| Formula | Space group | Case | Method | Remark | Result |
|---|---|---|---|---|---|
| CsCuZnTiS4 | P2 | - | HSEsol | - | volume 27 Å³ per atom |
| FeSbO<sub>4</sub> (iron antimonate) | P2<sub>1</sub>/c | - | r²SCAN+U | - | shear modulus 105 GPa; Young's modulus 268 GPa |
| Zr<sub>2</sub>MoTc<sub>3</sub> intermetallic | Cmcm | - | r2SCAN meta-GGA | - | volume 17 Å³ per atom |
| SnSe2 | Fd-3m | temperature: 300 | derived from AMSET without the carriers' screening of phonons (r²SCAN's bands fitted to HSE06's, with spin-orbit coupling), and from the phonons' Boltzmann equation (r²SCAN) | - | peak figure of merit with holes at 900 K for the lattice scaled from 300 K 1.19 |
| L21 AlTaRu<sub>2</sub> | - | - | r2SCAN meta-GGA | - | volume 15 Å³ per atom |
| calcium gallium oxide (Ca<sub>2</sub>Ga<sub>2</sub>O<sub>5</sub>) | Ima2 | (101) face | r2SCAN meta-GGA | may be polar | surface energy 1.5 J/m² |
| Al<sub>17</sub>Ga<sub>3</sub>TcMo<sub>2</sub>Nb | P312 | spin-orbit: if heavy | r2SCAN meta-GGA | - | phonon-limited resistivity at 300 K along the best direction in r2SCAN, with any correction for spin-orbit coupling 16.25 μΩ cm; ratio of the highest to the lowest resistivity by direction in r2SCAN, with any correction for spin-orbit coupling 2.42; phonon-limited resistivity at 77 K by Ziman's formula in r2SCAN, with any correction for spin-orbit coupling 1.92 μΩ cm; rise of the phonon-limited resistivity with temperature at 300 K in r2SCAN, with any correction for spin-orbit coupling 0.400 % per K; Drude lifetime of the electrons at 300 K in r2SCAN, with any correction for spin-orbit coupling 25.0 fs; plasma energy in r2SCAN, with any correction for spin-orbit coupling 3.11 eV |
| FeTaO<sub>4</sub> (iron(III) tantalate) | I4<sub>1</sub>md | - | r²SCAN+U | - | largest longitudinal piezoelectric strain coefficient 1.4 pC/N; largest longitudinal piezoelectric stress coefficient 0.55 C/m²; largest transverse coefficient e31,f of a clamped film 0.11 C/m²; hydrostatic piezoelectric coefficient 1.0 pC/N; least principal strain coefficient in a field along the polar axis -0.2 pC/N; largest piezoelectric shear coefficient 2.2 pC/N |